Calculated properties

## monoclinic hafnia [No. 14], Sn_Hf-Ta_Hf complex, charge 0, spin 1/2, about C1 symmetry, nucleus: Ta with 7 O at 1.92 to 2.21 Å, part of the defect, 3.45 Å from the atom with the most spin
PBEsol on HSE06 geometries results
remark: transition-metal guests' couplings missed their lab check; this charge is never the stable one; the orbital term is left out, and may be large; the isotropic part lacks core polarization
axial ¹⁸¹Ta hyperfine coupling b (A∥ = a + 2b): 11.6 MHz